Computed values

Compound & Space group & Case & Functional & Remark & Result \\
\hline
SiO2 & P6422 & +3% uniaxial strain along [1-100] & Tersoff (force field) & - & E_strain 3.515 meV per atom; σ (uniaxial, tension positive) 2.715 GPa \\
Ni₄CoSi₁₀ & Immm, No. 71 & (100) biaxial strain, ε_∥ = -3%, ε_⊥ = 0 & PET-OMat-S (machine-learned potential) & - & E_strain 26.21 meV per atom; average in-plane stress (tensile positive) -11.92 GPa \\
ordered InP₀.₂₅As₀.₇₅ & P4̄3m, No. 215 & uniaxial strain ∥ [111]: +0.8% & PET-OMAD-S (machine-learned potential) & - & E_strain 0.495 meV per atom; σ (uniaxial, tension positive) 0.720 GPa \\
ordered Ge₀.₉Si₀.₁ & I4̄m2, No. 119 & [001]–[110] shear strain: +3.38% & GFN1-xTB (tight binding) & - & E_strain 3.499 meV per atom; τ 1.364 GPa \\
wurtzite InN & P6₃mc, No. 186 & uniaxial strain ∥ [0001]: +3% & PBE & - & E_strain 7.527 meV per atom; σ (uniaxial, tension positive) 5.263 GPa \\
Co3NiAl4 & R3 & -1.5% uniaxial strain along [11-20] & MEAM (force field) & - & E_strain -5.859 meV per atom; σ (uniaxial, tension positive) -0.132 GPa \\
Sn5Si9 & R3m & +2.4% uniaxial strain along [11-20] & PET-OMAD-S (machine-learned potential) & - & E_strain 3.475 meV per atom; σ (uniaxial, tension positive) 1.869 GPa \\
K₃ClI₂ & P3̄m1, No. 164 & -1.2% biaxial strain parallel to (112̄0) & PBEsol & - & E_strain 0.858 meV per atom; average in-plane stress (tensile positive) -0.304 GPa \\
Sn₄NbSc & I422, No. 97 & (110) biaxial strain, ε_∥ = +1.5%, ε_⊥ = 0 & MACE-MPA-0 (machine-learned potential) & - & E_strain 4.322 meV per atom; average in-plane stress (tensile positive) 1.875 GPa \\
ordered Ba₀.₅Sr₀.₅ZrO₃ & P4/mmm, No. 123 & +3.6% biaxial strain parallel to (001) & rigid-ion Morse (force field) & - & E_strain 44.20 meV per atom; average in-plane stress (tensile positive) 12.24 GPa \\
H2CoSeO5 & C2/c & -3% biaxial strain in the (001) plane & PET-OMat-S (machine-learned potential) & - & E_strain 7.737 meV per atom; average in-plane stress (tensile positive) -3.840 GPa \\
ordered Mg₀.₅Cd₀.₅SnO₃ & R3, No. 146 & uniaxial strain ∥ [11̄00]: +1% & MACE-MPA-0 (machine-learned potential) & - & E_strain 0.720 meV per atom; σ (uniaxial, tension positive) 1.843 GPa \\
CoPd & P-6m2 & +2.4% uniaxial strain along [11-20] & MEAM (force field) & - & E_strain 3.988 meV per atom; σ (uniaxial, tension positive) 3.887 GPa \\
Mo₃WNb & Fmm2, No. 42 & -1% biaxial strain parallel to (001) & PBEsol & doubtful & E_strain 4.678 meV per atom \\
Mo₂Ti₂CN₃ & P3m1, No. 156 & uniaxial strain ∥ [0001]: -1% & PBE & - & E_strain 2.053 meV per atom; σ (uniaxial, tension positive) -6.330 GPa \\
rutile SnO₂ & P4₂/mnm, No. 136 & -1.6% biaxial strain parallel to (001) & rigid-ion Morse (force field) & - & E_strain 7.986 meV per atom; average in-plane stress (tensile positive) -6.849 GPa \\
Hf3P2S3 & P-62m & +0.5% biaxial strain in the (0001) plane & MACE-MPA-0 (machine-learned potential) & - & E_strain 0.812 meV per atom; average in-plane stress (tensile positive) 1.358 GPa \\
BC₂N & P222₁, No. 17 & -1.6% biaxial strain parallel to (010) & rev-vdW-DF2 & doubtful: it includes the strain energy of another functional's geometry & E_strain 15.23 meV per atom \\
Si5CGe4 & I-4m2 & +2% biaxial strain in the (001) plane, other dimensions held & GFN1-xTB (tight binding) & - & E_strain 10.31 meV per atom; average in-plane stress (tensile positive) 3.967 GPa \\
Tl₄AsF & R3̄m, No. 166 & uniaxial strain ∥ [112̄0]: +1% & SevenNet-0 (machine-learned potential) & - & E_strain -0.339 meV per atom; σ (uniaxial, tension positive) -0.268 GPa \\
TiSiO₄ & C2, No. 5 & +1% biaxial strain parallel to (001) & PET-OMat-S (machine-learned potential) & - & E_strain 2.038 meV per atom; average in-plane stress (tensile positive) 1.570 GPa \\
ordered Ba₀.₅Sr₀.₅Sb₂O₆ & P2/m, No. 10 & (001) biaxial strain, ε_∥ = -2.25%, ε_⊥ = 0 & MACE-MPA-0 (machine-learned potential) & - & E_strain 15.69 meV per atom; average in-plane stress (tensile positive) -7.404 GPa \\
beta-Fe₂PO₅ & - & uniaxial strain ∥ [001]: +0.8% & MACE-MPA-0 (machine-learned potential) & - & E_strain 0.326 meV per atom; σ (uniaxial, tension positive) 1.125 GPa \\
Ti₆ZrN₇ & R3̄m, No. 166 & uniaxial strain ∥ [11̄00]: -0.75% & PET-OMAD-S (machine-learned potential) & - & E_strain 0.579 meV per atom; σ (uniaxial, tension positive) -2.643 GPa \\